First-principles data

When ZrSi2S6 [C222, #21] is calculated with optB86b-vdW, the atomic volume is 25.3 Å3/atom. When LiMnH3 [R3c, #161] is calculated with r2SCAN, the atomic volume is 8.8 Å3/atom.